When magnesium cobalt hydride (space group #129) (temperature: 300 K) is calculated with r²SCAN, the κL along a in a single 100 nm grain is 6.9 W/m·K, the b-axis κph within one 100 nm crystallite is 6.9 W/m·K and the κL along c in a single 100 nm grain is 5.9 W/m·K.